Calculated properties

According to ωB97M-V//ωB97X-D3(BJ), the reactant complex of the gas-phase ligand exchange PtF6 + AlH3 → PtHF5 + AlH2F (triplet) (remark: not checked against measurements; strong spin-orbit coupling is left out) has an enthalpy at 298 K relative to the separated reactants of -352.9 kJ/mol. At the PBE0-D3(BJ) level, the gas-phase reaction Mo(Me-amd)3 → Mo(Me-amd)2 + Me-amd (Me-amd: N,N'-dimethylacetamidinato) (remark: not checked against measurements) shows a bond dissociation enthalpy at 298 K of 326.6 kJ/mol and a reaction entropy at 298 K and 1 bar of 179 J/(mol K). According to DFT-r2SCAN, an O atom (bonded to 1 In and 2 Ga; 3.80 Å from the defect) at an O vacancy holding one H (charge -1; as H on metal; the missing O was bonded to 1 In, 1 Ga and 1 Zn; nearest metals In at 2.2 Å, In at 2.6 Å, Ga at 3.3 Å, Zn at 3.6 Å and Ga at 3.8 Å) in amorphous In-Ga-Zn oxide (In:Ga:Zn = 2:1:1) (remark: such values missed their lab check; a learned potential made the glass; it may ionize in a larger cell; metals trap two of the electrons, and in HSE06 such forms are almost never as stable as charge +1; includes a lasting rearrangement of the glass) has a quadrupole coupling C_Q of ¹⁷O of 5.86 MHz and a field-gradient asymmetry η of 0.25. At the binary-encounter-Bethe (BEB) theory on Hartree-Fock orbitals with an ωB97M-V threshold level, gaseous RuOBr4 (name: tetrabromooxoruthenium) (remark: not checked against measurements; Hartree-Fock's electronic state may differ from DFT's) shows a peak total electron-impact ionization cross section of 19.8 Å² and an electron energy at the peak of the ionization cross section of 70 eV. According to binary-encounter-Bethe (BEB) theory on Hartree-Fock orbitals with an ωB97M-V threshold, gaseous InMe(NHMe) (name: methyl(methylamido)indium) (remark: not checked against measurements) has a total electron-impact ionization cross section at 50 eV of 12.0 Å², a total electron-impact ionization cross section at 70 eV of 12.7 Å², a total electron-impact ionization cross section at 100 eV of 12.3 Å², a total electron-impact ionization cross section at 200 eV of 9.92 Å², a total electron-impact ionization cross section at 500 eV of 5.96 Å² and a total electron-impact ionization cross section at 1000 eV of 3.66 Å². At the PBE0-D3(BJ) level, the gas-phase reaction InMe2(NEtMe) → InHMe2 + MeN=CHMe shows a magnitude of the transition state's imaginary frequency of 756 cm-1, a C-H distance in the transition state (breaking bond) of 1.648 Å, a In-N distance in the transition state (breaking bond) of 2.288 Å and a In-H distance in the transition state (forming bond) of 1.930 Å. According to PBE0-D3(BJ)//ωB97X-D3(BJ), the gas-phase dissociative ionization e⁻ + SiCl2(OiPr) → SiCl2 + OiPr⁺ (rearranged) + 2 e⁻ (remark: not checked against measurements) has a thermochemical threshold energy at 0 K of 8.76 eV. At the r2SCAN+rVV10 level, vacancy-compensated Ca-doped Pca2₁ Hf0.5Zr0.5O2, Ca on 3.12% of cation sites and vacancies on 1.56% of O sites (Zr16Hf15CaO63 SQS supercell, one configuration, matched to the polar phase's (001) plane at -2% biaxial strain, own lowest-energy orientation) shows a volume per cation site of 33.57 Å³ and a mean in-plane stress (positive if tensile) of -1.2 GPa. According to r2SCAN+rVV10, the etch step (*Si)2SiCl2 + H(g) → (*Si)SiHCl2 + *Si• (H• breaking the Si-Si back bond; once the site has reacted with 1 Cl2) on Si(111) with one Cl on each top Si atom (1.15 nm^2 surface supercell) (remark: not checked against measurements; an adsorbed atom starts beneath the surface; includes the strain of a crowded layer; other bonds change too) has a reaction energy (from the separated reactants to the product) of -2.37 eV. According to ωB97M-V//ωB97X-D3(BJ), the gas-phase dissociative electron attachment e⁻ + Ni(CO)(PMe3) → Ni(PMe3)⁻ (as loosely held pieces) + CO (remark: not checked against measurements; the double hybrid and the other functionals disagree) has a thermochemical threshold energy at 0 K of 1.78 eV. At the optB86b-vdW level, an antiparallel bilayer of SnS2 midway between AbC AcB and AbC BaC stacking (at +4% biaxial strain, sites lettered from the bottom, anions in capitals) (remark: not checked against measurements; sensitive to the choice of valence shells) shows an energy relative to AbC AcB stacking of 25.68 meV per unit cell and an interlayer spacing between the facing atomic planes of 2.998 Å. According to DFT-r2SCAN, F-43m GaAs containing 3.4×10²⁰ cm⁻³ of Si_Ga defects (1.56% of Ga sites) (ordered array of charge-neutral dopants, undoped r2SCAN cell parameters, dopant point group -43m) (remark: not checked against measurements) has a mean nearest-neighbor distance of Si of 2.400 Å, a displacement of Si from the lattice site of 0.00 Å and a mean nearest-neighbor distance of the replaced atom in the undoped host of 2.454 Å. At the r2SCAN+SOC + Boltzmann transport with a constant mean free path level, Pt5AgP (P4/mmm) (r2SCAN structure) (remark: the same calculation in r2SCAN missed its lab check; the lattice has imaginary phonons at 295 K in one or more functionals; the mean Hall coefficient's sign depends on the scattering that is assumed) shows an ordinary weak-field Hall coefficient at 295 K (negative if electron-like) (field along a) of 0.028 ×10⁻¹⁰ m³/C, an ordinary weak-field Hall coefficient at 295 K (negative if electron-like) (field along c) of 0.357 ×10⁻¹⁰ m³/C and an ordinary weak-field Hall coefficient at 295 K (negative if electron-like) (averaged over directions) of 0.138 ×10⁻¹⁰ m³/C. According to optB88-vdW//rev-vdW-DF2, SiCl2 adsorbed on Mo/Si-terminated tetragonal MoSi2(110) (remark: the same calculation in rev-vdW-DF2 missed its lab check) has an adsorption energy (negative if bound) of -2.34 eV and a formation energy (against HCl(g), SiH4(g) and H2(g)) of -2.59 eV. According to DFT-r2SCAN, an O atom (bonded to 1 In, 1 Ga and 2 Zn; to 1 In, 1 Ga and 1 Zn without the defect; 3.52 Å from the defect) at an O vacancy (charge +2; the missing O was bonded to 1 In and 3 Zn; nearest metals Zn at 2.0 Å, Zn at 2.0 Å, Zn at 2.3 Å, In at 2.4 Å and In at 3.3 Å) in a-InGaZnO (In:Ga:Zn = 1:1:2) (remark: such values missed their lab check; a learned potential made the glass; includes a lasting rearrangement of the glass) has a quadrupole coupling C_Q of ¹⁷O of 3.47 MHz and a field-gradient asymmetry η of 0.67. According to LAK on r2SCAN geometries, GaN (space group P63mc) doped with 1.2×10²¹ cm⁻³ Ge (2.78% of the N sublattice) (periodic neutral impurities, r2SCAN lattice of the undoped host, spin-orbit coupling neglected) (remark: not checked against measurements; the valence band edge is ill-defined) has a theoretical mean energy of the minority-spin Ge p level in the gap (above the valence band edge) of 1.11 eV, a theoretical bottom of the minority-spin Ge p level in the gap (above the valence band edge) of 0.72 eV, a theoretical top of the minority-spin Ge p level in the gap (above the valence band edge) of 1.61 eV, a filling of the minority-spin Ge p level in the gap of 67 % and a share on Ge of the minority-spin Ge p level in the gap of 31 %. According to PBEsol (partly with r2SCAN force constants) + T-matrix and Boltzmann transport, Sn_{Si} in β-Si3N4 (neutral defects at 1e20 cm⁻³) (remark: the same calculation in r2SCAN missed its lab check; this method makes the pure crystal's conductivity far too high) has a mean phonon-defect scattering rate from the mass change alone (2 THz) of 2.2 ns⁻¹, a mean phonon-defect scattering rate from the mass change alone (3 THz) of 20 ns⁻¹, a mean phonon-defect scattering rate from the mass change alone (4 THz) of 85 ns⁻¹, a mean phonon-defect scattering rate from the mass change alone (6 THz) of 160 ns⁻¹, a mean phonon-defect scattering rate from the mass change alone (8 THz) of 80 ns⁻¹ and a mean phonon-defect scattering rate from the mass change alone (12 THz) of 61 ns⁻¹. According to a collision-limit estimate on r2SCAN-D4//PBE0-D3(BJ), the gas-phase reaction LaPhCl2 → LaCl2 + Ph (remark: not checked against measurements) has a log10 of an upper bound on the high-pressure rate constant in s⁻¹ (200 °C) of -15.6, a log10 of an upper bound on the high-pressure rate constant in s⁻¹ (300 °C) of -9.6 and a log10 of an upper bound on the high-pressure rate constant in s⁻¹ (400 °C) of -5.3. At the transition-state theory on ωB97M-V level, the gas-phase reaction Se(NMe2)2 + H2O → Se(NMe2)(OH) + HNMe2 (remark: not checked against measurements; the barrier from the reactants' complex may be much higher) shows a log10 of the rate per molecule in s⁻¹ under 100 Pa of the co-reactant (200 °C) of -14.2, a log10 of the rate per molecule in s⁻¹ under 100 Pa of the co-reactant (300 °C) of -11.2 and a log10 of the rate per molecule in s⁻¹ under 100 Pa of the co-reactant (400 °C) of -9.1. According to r2SCAN with a full core hole, an O atom (neighbours Ga at 1.84 Å (which has 5 O), Ga at 1.87 Å (5 O), In at 2.08 Å (5 O)) in a-InGaZnO (In:Ga:Zn = 1:2:1) (pristine, quenched model 3, 1 eV broadening, energies calibrated against the measured ZnO peak) (remark: not checked against measurements; a learned potential made the glass) has a peak cross-section of the O K-edge absorption (1st of 4 peaks) of 1.09 Mb, a peak cross-section of the O K-edge absorption (2nd of 4 peaks) of 0.76 Mb, a peak cross-section of the O K-edge absorption (3rd of 4 peaks) of 0.86 Mb and a peak cross-section of the O K-edge absorption (4th of 4 peaks) of 0.60 Mb. According to DFT-HSE06, Bi on Hf's site in HfSiO4 (I41/amd) (remark: a charge may not be stable; this method missed its lab check on levels) has a zero phonon line (electron capture at charge 0) of 5.15 eV, a relaxation energy (electron capture at charge 0) of 1.00 eV, a mean phonon energy (electron capture at charge 0) of 92 meV, a lower bound on the Huang Rhys factor (electron capture at charge 0) of 10.9, a classical barrier to nonradiative capture (electron capture at charge 0) of 4.27 eV and an emission peak if radiative (electron capture at charge 0) of 4.14 eV. According to optB88-vdW//rev-vdW-DF2, the (210) surface of TiSi (Pnma) (outer planes as cut: Ti2/Si2/Si2/Ti2 at depths of 0.0/0.1/1.8/1.9 Å, axes: 6.5 × 3.6 × 5.0 Å) (remark: not checked against measurements) has a work function of 4.08 eV. According to HISS + transition-state theory with r2SCAN prefactors, V_O in a-In-Ga-Zn-O (In:Ga:Zn = 4:1:1) (174-atom model no. 2) (remark: a learned potential made the glass; not checked against measurements; corrected for the glass's own relaxation) has an activation energy of the defect's diffusivity (charge +2, 100 to 400 °C) of 1.60 eV and a log10 of the diffusivity's Arrhenius prefactor in cm²/s (charge +2, 100 to 400 °C) of -1.2. According to r2SCAN+rVV10, a shorted capacitor of wurtzite Al0.75Sc0.25N (0001) between B-ended ZrB2(0001) electrodes (8 cation planes thick, ordered alloy with zigzag chains of the rarer cation, AlB2-type ZrB2 strained to fit the film, abrupt single-domain model, at the interface that the polarization points away from) (remark: not checked against measurements) has an areal density of contacts from the film's Sc to the electrode's Zr of 2.8 per nm², a shortest length of contacts from the film's Sc to the electrode's Zr of 3.64 Å and a mean length of contacts from the film's Sc to the electrode's Zr of 3.64 Å.